Sc$_{10}$Ga$_3$As$_3$ (P$\bar{6}$2m) by r²SCAN → Curie Weiss temperature 33 K
V2SnC (R-3m) by r²SCAN → Curie Weiss temperature 135 K, fastest magnon speed 73 km/s
SrMnAl$_9$ (P6$_3$/mmc) by r²SCAN (remark: With all its spins parallel, the crystal lies 38 meV per spin above this order in r2SCAN, which is far more than in the model. So its spins don't follow the model, and none of these values can be relied on) → Curie Weiss temperature 99 K
VPdPt2 (I4/mmm) by r²SCAN → Curie Weiss temperature 82 K
Cr$_2$RuIr$_5$ (Amm2) by r²SCAN → Curie Weiss temperature 312 K
CsIrTeO$_6$ (Imma) by r²SCAN (remark: With all its spins parallel, the crystal lies 41 meV per spin above this order in r2SCAN, which is far more than in the model. So its spins don't follow the model, and none of these values can be relied on) → Curie Weiss temperature -12 K
EuPdPb$_2$ (Cmcm) by r2SCAN+U → Curie Weiss temperature -0.28 K
YCoSi (P4/nmm) by r²SCAN → Curie Weiss temperature -134 K